Simulation summary

A Ga atom (bonded to 4 O; 2.86 Å from the defect) at interstitial H (charge -1; as a hydroxyl; nearest metals Ga at 2.4 Å, In at 2.8 Å, In at 2.8 Å, Ga at 2.9 Å and Zn at 2.9 Å) in InGaZnO4 in a low-density amorphous state at 5.53 g/cm³ was studied in LAK on r2SCAN geometries (remark: such values missed their lab check; a learned potential made the glass; it may ionize in a larger cell; metals trap two of the electrons, and in HSE06 such forms are almost never as stable as charge +1; includes a lasting rearrangement of the glass), where its ⁷¹Ga C_Q equals -18.6 MHz.